First-principles data

* aqueous [Fe(C3H7NO2)(OH)(H2O)4]²⁺, octahedral, sextet, ligand bound by 1 carboxyl O, protonated at amine N; ligand, in any protonation state: β-alaninate: ωB97M-V/SMD//B3LYP-D4 with no outer waters Wiberg index of the iron–carboxyl oxygen bond 0.23, Wiberg bond order of the Fe–hydroxide bond 0.67, minimum iron–water Wiberg bond index 0.19, highest WBI among the Fe–H2O bonds 0.24